Calculated properties

Be₂GeSiP₄ in I-4, No. 82 by r2SCAN+rVV10 -> elongation of the Wulff polyhedron 1.07, degree of flatness of the equilibrium particle shape 1, area fraction of the dominant facet family in the Wulff shape 37 %, average surface energy γ_avg of the Wulff particle 1.39 J/m^2, ΔEf (5 nm particle) -0.213 eV/atom, sphericity of the equilibrium crystal shape 0.96
CsTcO₂F₄ in Cm, No. 8 by r2SCAN+rVV10 -> enthalpy of formation -2.29 eV/atom
InAlO₃ in P6₃/mmc, No. 194 by DFT (r2SCAN) -> bulk modulus B 208 GPa
K₃Cu₂Au₁₂ in Cmmm, No. 65 by DFT (r2SCAN) -> mass density 12.03 g/cm^3, decomposition energy (negative if stable) 52 meV atom⁻¹, cohesive energy 3.21 eV/atom, D(EF) 0.24 per eV per atom
Ti₃AlB₄ in P6₃/mmc, No. 194 by DFT (r2SCAN) -> total magnetic moment per atom 0.00 μB/atom
HfZr₂N₄ in I-42d, No. 122 by DFT (r2SCAN) -> total magnetic moment per atom 0.00 μB/atom
Cd14GeTe16 in P-42m by r2SCAN+rVV10 -> bulk modulus B 39 GPa
Mg₅O₄Te in C2, No. 5 by HSEsol -> atomic volume 17.6 Å³ per atom